r2SCAN meta-GGA predicts that Hf1 Pt1 S1 Se3 (No. 6) has a hole mass (harmonic mean over directions) of 0.554 m_e.

MACE-MPA-0 (machine-learned potential) gives Au5 Cr1 (No. 123) (remark: not the ground state) a bulk modulus of 127 GPa.

r2SCAN meta-GGA gives As4 Sn1 Y3 (No. 221) a density of 5.732 g/cm³, a mean distance to the nearest neighbour of 2.917 Å, a lattice constant a of 5.833 Å, a mean distance from Sn to its 6 nearest neighbours of 2.917 Å and a mean distance from Y to its 6 nearest neighbours of 2.917 Å.

N12-SX gives Rb2ZnCl4 (I4/mmm) a calculated smallest direct gap of 5.074 eV.

rSCAN predicts that C2 Ge1 Nb4 Zn1 (No. 187) (remark: doubtful: it includes the strain energy of another functional's geometry) has a formation energy of -0.56 eV per atom.

DFT (PBEsol) gives ordered Cs3AuI0.5Br1.5 (No. 5) a calculated band gap of 3.24 eV.

LAK gives As1 Mg4 N6 P1 (No. 8) a calculated band gap of 4.04 eV.

DFT-LDA gives Sn2 Te3 (No. 164) a calculated band gap of 0.00 eV.